First-principles data

ordered In0.25Ga0.75Se0.875S0.125 [P3m1, no. 156], (0001) in-plane biaxial strain of +1% by HSE06+D3(BJ) → calculated smallest direct gap 1.325 eV, energy relative to the unstrained cell 1.762 meV/atom, mean in-plane stress, positive in tension 1.138 GPa
Mg2Cd2Se3Te [Cm] by DFT-HSE06 → calculated smallest direct gap 0.712 eV
KB3S5 [P1, no. 1], uniaxial [010] strain of +1.2% by GW (G₀W₀@HSE06) → calculated smallest direct gap 4.739 eV
ZnIn2SnO6 [R3], +2.4% uniaxial strain along [0001], other dimensions held by DFT-PBEsol → calculated smallest direct gap 1.158 eV
Ga3AlBP5 [R3m], -2.25% uniaxial strain along [11-20], other dimensions held by AM05 → calculated smallest direct gap 0.746 eV
Sr3OTe2 [P-3m1, no. 164] by DFT-HSE06 → calculated smallest direct gap 2.289 eV
Ga2AlSb2As [Imm2] by DD-RSH-CAM → calculated smallest direct gap 1.232 eV
chalcopyrite zinc silicon nitride, external pressure of 10 GPa by GW (G₀W₀@r²SCAN) → calculated smallest direct gap 4.985 eV
akimotoite (magnesium metasilicate) [R-3, no. 148], uniaxial [1-100] strain of +1.5%, laterally clamped by rev-vdW-DF2 → calculated smallest direct gap 6.009 eV [expt.: unstrained MgSiO3 (enstatite, Pbca): band gap = 8.8 eV (300 K, normal-incidence specular reflectance)]
Al4NAs2Sb [I-4, no. 82] by rSCAN → calculated smallest direct gap 0.556 eV
Na2HgCl3I [P1], on the lattice of Ag2HgCl3I by r²SCAN+D3(BJ) → calculated smallest direct gap 2.970 eV
zinc blende ZnO, uniaxial [001] strain of +2.4%, laterally clamped by DFT-HSE06 → calculated smallest direct gap 2.305 eV, energy relative to the unstrained cell 3.700 meV/atom, uniaxial stress, positive in tension 4.114 GPa [expt.: unstrained ZnO (zinc blende, F-43m): band gap = 3.27 eV]
S [Cmcm], at 6 GPa by HSE06+D3 → calculated smallest direct gap 1.486 eV
ordered MgSn0.5Ge0.5O3 [R3, no. 146] by GW (G₀W₀@HSE06) → calculated smallest direct gap 6.311 eV
Cs3Li3P2 [R-3m] by GW (G₀W₀@PBEsol) → calculated smallest direct gap 2.581 eV
dehydroxylated pyrophyllite (Al2Si4O11) [P-1, no. 2], uniaxial [010] strain of +1.5%, laterally clamped by rVV10 → calculated smallest direct gap 3.871 eV
SnZnS2 (tin zinc sulfide) [P63mc, no. 186] by evGW@r²SCAN → calculated smallest direct gap 2.559 eV
lithium oxide (Li2O) [P42/mnm, no. 136], under biaxial strain of +3% in the (001) plane, other dimensions fixed by DFT-HSE06 → calculated smallest direct gap 4.745 eV
BeZnSe2 (beryllium zinc selenide) [P-4m2, no. 115], uniaxial [001] strain of -1% by B1WC → calculated smallest direct gap 3.396 eV
wurtzite zinc selenide [P63mc, no. 186] by TASK → calculated smallest direct gap 2.929 eV [expt.: band gap = 2.83 eV (wurtzite, 300 K, direct)]
YScSe2O6F2 [Pm, no. 6] by DSH → calculated smallest direct gap 7.229 eV
LiScRhAs (lithium scandium rhodium arsenide) [F-43m, no. 216], lattice parameters set to LiScRhSb values by r²SCAN50 → calculated smallest direct gap 2.038 eV
SrMg5P4 (strontium magnesium phosphide) [P-3m1, no. 164] by HLE17 → calculated smallest direct gap 2.483 eV
GaGeIO6 [P312, no. 149], lattice parameters set to GaPbIO6 values by DFT-PBEsol → calculated smallest direct gap 1.863 eV